First-principles data

tantalum arsenide [P63/mmc, #194] | DFT (r2SCAN) | density of states within about 0.2 eV of the Fermi level 0.326 states/eV per atom | mean Fermi velocity 3.767 10⁵ m/s | energy relative to the I41md structure 104.8 meV/atom
Sn4As3 [R-3m, #166] | optB88-vdW (remark: doubtful) | density of states within about 0.2 eV of the Fermi level 0.356 states/eV per atom
L12 Ni3Ge | vdW-DF2 (remark: doubtful) | density of states within about 0.2 eV of the Fermi level 0.533 states/eV per atom
Ir3ZnN [Pm-3m, #221] | RPBE | density of states within about 0.2 eV of the Fermi level 0.778 states/eV per atom
TaCr2 [Fd-3m] | DFT (PBE) | density of states within about 0.2 eV of the Fermi level 0.946 states/eV per atom
TiMo [Pm-3m, #221], on the lattice of WMo | DFT (PBE) | density of states within about 0.2 eV of the Fermi level 1.797 states/eV per atom | mean Fermi velocity 4.056 10⁵ m/s | Drude plasma energy (mean over directions) 8.273 eV | resistivity times mean free path, ρλ (mean over directions) 3.731 10⁻¹⁶ Ω m²
SnWSe4 [P2/m, #10], at 1 GPa | DFT (r2SCAN) | density of states within about 0.2 eV of the Fermi level 0.344 states/eV per atom
HfNbCN [P4/mmm, #123] | DFT (PBE) | density of states within about 0.2 eV of the Fermi level 0.352 states/eV per atom | mean Fermi velocity 7.964 10⁵ m/s | shear modulus (Hill average) 182.2 GPa | Young's modulus (Hill average) 450.8 GPa | elastic constant C11 543.7 GPa | elastic constant C12 213.8 GPa
CoNiGeSi [Pmc21] | DFT (LDA) | density of states within about 0.2 eV of the Fermi level 0.367 states/eV per atom
ZnSiSb2 [P3m1, #156], +1.2% uniaxial strain along [0001] | DFT (LDA) | density of states within about 0.2 eV of the Fermi level 0.283 states/eV per atom | energy relative to the unstrained cell 1.218 meV/atom | uniaxial stress, positive in tension 1.142 GPa
RhCuAl4 [P4/mmm], at 9 GPa | DFT (LDA) | density of states within about 0.2 eV of the Fermi level 0.433 states/eV per atom
Hf2TiCrN4 [P2/m] | DFT (PBEsol) | density of states within about 0.2 eV of the Fermi level 0.408 states/eV per atom | spin polarisation near the Fermi level -15.29 % | largest spin moment on one atom 1.453 μB
Sn2Pb3Si3 [Cm] | rSCAN | density of states within about 0.2 eV of the Fermi level 0.212 states/eV per atom
WGePt [I4mm, #107] | WC | density of states within about 0.2 eV of the Fermi level 0.583 states/eV per atom | mean Fermi velocity 4.131 10⁵ m/s
Bi2RuFeO6 [R3, #146] | DFT (PBEsol) | density of states within about 0.2 eV of the Fermi level 0.653 states/eV per atom | spin polarisation near the Fermi level 24.93 % | largest spin moment on one atom 3.576 μB
rutile iridium oxide, -2% biaxial strain in the (110) plane | optB88-vdW | density of states within about 0.2 eV of the Fermi level 0.477 states/eV per atom